First-principles data

- triclinic C5H4P2O3Se2 (P-1, #2), at a pressure of 2 GPa: rVV10 hole conductivity effective mass (directional harmonic mean) 1.624 m₀